iron gallium germanide (FeGaGe) in Fmmm, elements: Fe and Ge
functional: r²SCAN
lowest Fe–Ge antisite pair formation energy: 1.98 eV